Formula	Symmetry	Theory	d ln μ/d ln V of the magnetic moment μ	Bulk modulus B [GPa]
ZnMnSb	P21/m, no. 11	r2SCAN	0.70	55.0
IrTlO3	R-3, no. 148	r2SCAN+rVV10	5.08	38.1
MnTi6As2	P-62m, no. 189	r2SCAN	3.14	127
PdIrNi6	P4/mmm, no. 123	r2SCAN	0.80	222
Nb2CoRh5	Amm2	r2SCAN	1.46	254
Co4ZrP2	P42/mnm, no. 136	r2SCAN	2.35	201
AlInZn2Y2	Cm, no. 8	r2SCAN	-3.77	70.1
Fe4Nb3B7	Cmcm, no. 63	r2SCAN	1.65	272
Al5RhCr	P4/mmm, no. 123	r2SCAN	1.10	110
Sr2Pt7O18	P-1	r2SCAN	0.05	137
Mg3Y5	P4/mmm, no. 123	r2SCAN	0.54	42.4
BaYCoMnO5	Cm	r2SCAN+U	0.27	134